Compound; Method; Remark; Result
*MoBr₄ → *MoBr₃ + *Br over Mo(321); harmonic transition-state theory on rev-vdW-DF2; "this method missed its lab check on barriers; it probably has a faster way to split; further bonds break past the saddle"; "log10(k1/s⁻¹), forward step, T = 200 °C 12.2; log10(k1/s⁻¹), forward step, T = 300 °C 12.3; log10(k1/s⁻¹), forward step, T = 400 °C 12.3; log₁₀(k_−1/s⁻¹), reverse step, per site with θ = 1 for each reacting adsorbate, T = 300 °C 9.5; log10 of the reactive sticking coefficient at 300 °C 0.0"
the reaction CH3C(CH)C(CH2)CH2* + O* → CH3C(C)C(CH2)CH2* + OH* on Ru(10-15); harmonic transition-state theory on RPBE//rev-vdW-DF2; -; "200 °C forward rate constant per site at unit coverages, log10(k/s⁻¹) 1.5; 300 °C forward rate constant per site at unit coverages, log10(k/s⁻¹) 3.6; 400 °C forward rate constant per site at unit coverages, log10(k/s⁻¹) 5.0; log₁₀(k_−1/s⁻¹), reverse step, per site with θ = 1 for each reacting adsorbate, T = 300 °C 1.5"